{"formula": "the product complex of the gas-phase ligand exchange InCl3 + GeH4 → InHCl2 + GeH3Cl", "case": "singlet", "xc": "ωB97X-D3(BJ)", "Ge-Cl bond distance (bond that forms during the reaction) [Å]": 2.22, "MBO of the Ge–Cl bond that forms in the reaction": 0.81}